Simulation summary

- Al4HfO8 [C2/m]: G₀W₀@r²SCAN, before the exciton computed G₀W₀ quasiparticle gap (excitonic effects neglected) 6.85 eV
- C7H4OClF [P21/c]: G₀W₀@r²SCAN, before the exciton computed G₀W₀ quasiparticle gap (excitonic effects neglected) 5.94 eV
- BrH3Li4O3 [P21/m]: G₀W₀@r²SCAN, before the exciton computed G₀W₀ quasiparticle gap (excitonic effects neglected) 8.19 eV
- La3N3O2Si [Fmm2]: G₀W₀@r²SCAN, before the exciton computed G₀W₀ quasiparticle gap (excitonic effects neglected) 2.82 eV
- B2BaSe6 [Cmce]: G₀W₀@r²SCAN, before the exciton computed G₀W₀ quasiparticle gap (excitonic effects neglected) 3.06 eV
- F5GaMg [C2221]: G₀W₀@r²SCAN, before the exciton computed G₀W₀ quasiparticle gap (excitonic effects neglected) 11.05 eV